Q: What does DFT (LDA) give for wurtzite GaN with B on 16.7% of the cation sites ((0001) film at 0% biaxial strain, one quasi-random Ga40B8N48 cell) (remark: not checked against measurements)?
A: The piezoelectrically stiffened longitudinal sound velocity along the c axis is 7.20 km s⁻¹.

Task: estimate the DFT-HSE06 result for wurtzite GaN with Ca on 25% of the cation sites and Sn on 25% of the cation sites (stress-free, one quasi-random Ga24Ca12Sn12N48 cell) (remark: not checked against measurements).
Answer: piezoelectrically stiffened longitudinal sound velocity along the c axis 6.57 km s⁻¹

Q: What does DFT-r2SCAN give for lutetium-doped wurtzite Ga0.75Sc0.25N (8.33% of cation sites) (cell and ions relaxed to zero stress, single Ga32Sc12Lu4N48 SQS cell) (remark: not checked against measurements)?
A: The piezoelectrically stiffened longitudinal sound velocity along the c axis is 6.66 km s⁻¹.

Task: estimate the r2SCAN+rVV10 result for wurtzite GaN with 16.7% Ca and 16.7% Ti on the cation sublattice ((0001) thin film under +2% biaxial strain, one quasirandom Ga32Ca8Ti8N48 supercell) (remark: not checked against measurements).
Answer: piezoelectrically stiffened longitudinal sound velocity along the c axis 6.85 km s⁻¹

Task: estimate the DFT (LDA) result for wurtzite AlN with 4.17% Ca and 2.08% Ta on the cation sublattice (cell and ions relaxed to zero stress, single Al45Ca2TaN48 SQS cell).
Answer: piezoelectrically stiffened longitudinal sound velocity along the c axis 10.08 km s⁻¹

Task: estimate the r2SCAN+rVV10 result for gadolinium-doped wurtzite Al0.67Sc0.33N (4.17% of cation sites) (cell and ions relaxed to zero stress, single Al30Sc16Gd2N48 SQS cell).
Answer: piezoelectrically stiffened longitudinal sound velocity along the c axis 8.30 km s⁻¹

Q: What does DFT-r2SCAN give for lutetium-doped wurtzite Ga0.75Sc0.25N (12.5% of cation sites) (cell and ions relaxed to zero stress, single Ga30Sc12Lu6N48 SQS cell) (remark: not checked against measurements)?
A: The piezoelectrically stiffened longitudinal sound velocity along the c axis is 6.28 km s⁻¹.

Q: What does r2SCAN+rVV10 give for beryllium-doped wurtzite ZnO (25% of cation sites) ((0001) thin film under +2% biaxial strain, one quasirandom Zn36Be12O48 supercell) (remark: not checked against measurements)?
A: The piezoelectrically stiffened longitudinal sound velocity along the c axis is 6.78 km s⁻¹.

Q: What does DFT-HSE06 give for wurtzite BeO with Zn on 8.33% of the cation sites (stress-free, one quasi-random Be44Zn4O48 cell) (remark: not checked against measurements)?
A: The piezoelectrically stiffened longitudinal sound velocity along the c axis is 11.45 km s⁻¹.

Q: What does DFT-r2SCAN give for wurtzite AlN with Be on 4.17% of the cation sites and Sn on 4.17% of the cation sites (stress-free, one quasi-random Al44Be2Sn2N48 cell)?
A: The piezoelectrically stiffened longitudinal sound velocity along the c axis is 10.70 km s⁻¹.

Task: estimate the DFT-PBEsol result for lutetium-doped wurtzite AlN (41.7% of cation sites) (cell and ions relaxed to zero stress, single Al28Lu20N48 SQS cell).
Answer: piezoelectrically stiffened longitudinal sound velocity along the c axis 5.82 km s⁻¹

Task: estimate the DFT (LDA) result for wurtzite AlN with 8.33% Ca and 8.33% Hf on the cation sublattice ((0001) thin film under -1% biaxial strain, one quasirandom Al40Ca4Hf4N48 supercell) (remark: not checked against measurements).
Answer: piezoelectrically stiffened longitudinal sound velocity along the c axis 8.87 km s⁻¹

Task: estimate the DFT-r2SCAN result for scandium-doped wurtzite AlN (16.7% of cation sites) ((0001) thin film under +2% biaxial strain, one quasirandom Al40Sc8N48 supercell) (remark: not checked against measurements).
Answer: piezoelectrically stiffened longitudinal sound velocity along the c axis 9.48 km s⁻¹

Q: What does r2SCAN+rVV10 give for wurtzite GaN with Lu on 16.7% of the cation sites ((0001) film at +3% biaxial strain, one quasi-random Ga40Lu8N48 cell) (remark: not checked against measurements)?
A: The piezoelectrically stiffened longitudinal sound velocity along the c axis is 6.43 km s⁻¹.

Q: What does DFT-r2SCAN give for wurtzite AlN with 8.33% Mg and 8.33% Ti on the cation sublattice ((0001) thin film under -2% biaxial strain, one quasirandom Al40Mg4Ti4N48 supercell) (remark: not checked against measurements)?
A: The piezoelectrically stiffened longitudinal sound velocity along the c axis is 10.71 km s⁻¹.

Task: estimate the DFT-HSE06 result for boron-doped wurtzite Ga0.75Sc0.25N (16.7% of cation sites) (cell and ions relaxed to zero stress, single Ga28Sc12B8N48 SQS cell) (remark: not checked against measurements).
Answer: piezoelectrically stiffened longitudinal sound velocity along the c axis 7.59 km s⁻¹

Q: What does DFT-PBEsol give for gadolinium-doped wurtzite GaN (25% of cation sites) (cell and ions relaxed to zero stress, single Ga36Gd12N48 SQS cell) (remark: not checked against measurements)?
A: The piezoelectrically stiffened longitudinal sound velocity along the c axis is 6.13 km s⁻¹.

Task: estimate the DFT-PBEsol result for wurtzite AlN with 4.17% Ca and 4.17% Zr on the cation sublattice (cell and ions relaxed to zero stress, single Al44Ca2Zr2N48 SQS cell).
Answer: piezoelectrically stiffened longitudinal sound velocity along the c axis 9.93 km s⁻¹

Task: estimate the r2SCAN+rVV10 result for wurtzite Ga0.75Sc0.25N with In on 4.17% of the cation sites (stress-free, one quasi-random Ga34Sc12In2N48 cell) (remark: not checked against measurements).
Answer: piezoelectrically stiffened longitudinal sound velocity along the c axis 7.25 km s⁻¹

Task: estimate the r2SCAN+rVV10 result for phosphorus-substituted AlN in the wurtzite structure at an anion-site concentration of 4.17% (fully relaxed Al48P2N46 supercell).
Answer: piezoelectrically stiffened longitudinal sound velocity along the c axis 11.09 km s⁻¹

Task: estimate the DFT-PBEsol result for indium-doped wurtzite AlN (16.7% of cation sites) ((0001) thin film under 0% biaxial strain, one quasirandom Al40In8N48 supercell) (remark: not checked against measurements).
Answer: piezoelectrically stiffened longitudinal sound velocity along the c axis 9.32 km s⁻¹

Q: What does DFT-PBEsol give for hexagonal wurtzite GaN having Mg on 12.5% of its cation sites and compensating vacancies on 4.17% of its N sites (cell and ions relaxed to zero stress, single Ga42Mg6N46 SQS cell) (remark: not checked against measurements; the gap is narrow, which makes responses unsure)?
A: The piezoelectrically stiffened longitudinal sound velocity along the c axis is 7.52 km s⁻¹.

Q: What does DFT-PBEsol give for wurtzite GaN with 8.33% Zn and 8.33% Ti on the cation sublattice ((0001) thin film under 0% biaxial strain, one quasirandom Ga40Zn4Ti4N48 supercell) (remark: not checked against measurements)?
A: The piezoelectrically stiffened longitudinal sound velocity along the c axis is 7.64 km s⁻¹.

Q: What does DFT-PBEsol give for wurtzite AlN with 8.33% Zn and 8.33% Zr on the cation sublattice ((0001) thin film under +1% biaxial strain, one quasirandom Al40Zn4Zr4N48 supercell) (remark: not checked against measurements)?
A: The piezoelectrically stiffened longitudinal sound velocity along the c axis is 9.10 km s⁻¹.

Task: estimate the DFT-PBEsol result for wurtzite GaN with Yb on 4.17% of the cation sites (stress-free, one quasi-random Ga46Yb2N48 cell) (remark: not checked against measurements).
Answer: piezoelectrically stiffened longitudinal sound velocity along the c axis 7.53 km s⁻¹

Q: What does r2SCAN+rVV10 give for wurtzite AlN with 16.7% In and 16.7% Gd on the cation sublattice (cell and ions relaxed to zero stress, single Al32In8Gd8N48 SQS cell)?
A: The piezoelectrically stiffened longitudinal sound velocity along the c axis is 7.62 km s⁻¹.

Task: estimate the DFT-PBEsol result for erbium-doped wurtzite GaN (16.7% of cation sites) (cell and ions relaxed to zero stress, single Ga40Er8N48 SQS cell) (remark: not checked against measurements).
Answer: piezoelectrically stiffened longitudinal sound velocity along the c axis 6.50 km s⁻¹

Task: estimate the r2SCAN+rVV10 result for hexagonal wurtzite Al0.75Sc0.25N having Be on 6.25% of its cation sites and compensating vacancies on 2.08% of its N sites (cell and ions relaxed to zero stress, single Al33Sc12Be3N47 SQS cell).
Answer: piezoelectrically stiffened longitudinal sound velocity along the c axis 9.33 km s⁻¹

Q: What does r2SCAN+rVV10 give for neodymium-doped wurtzite AlN (25% of cation sites) (cell and ions relaxed to zero stress, single Al36Nd12N48 SQS cell)?
A: The piezoelectrically stiffened longitudinal sound velocity along the c axis is 7.87 km s⁻¹.

Q: What does r2SCAN+rVV10 give for wurtzite GaN with 8.33% Zn and 8.33% Si on the cation sublattice (cell and ions relaxed to zero stress, single Ga40Zn4Si4N48 SQS cell) (remark: not checked against measurements)?
A: The piezoelectrically stiffened longitudinal sound velocity along the c axis is 8.21 km s⁻¹.

Q: What does r2SCAN+rVV10 give for wurtzite AlN with Mg on 16.7% of the cation sites and Zr on 16.7% of the cation sites ((0001) film at +1% biaxial strain, one quasi-random Al32Mg8Zr8N48 cell) (remark: not checked against measurements)?
A: The piezoelectrically stiffened longitudinal sound velocity along the c axis is 8.55 km s⁻¹.

Task: estimate the DFT-r2SCAN result for scandium-doped wurtzite AlN (41.7% of cation sites) ((0001) thin film under -1% biaxial strain, one quasirandom Al28Sc20N48 supercell) (remark: not checked against measurements).
Answer: piezoelectrically stiffened longitudinal sound velocity along the c axis 8.54 km s⁻¹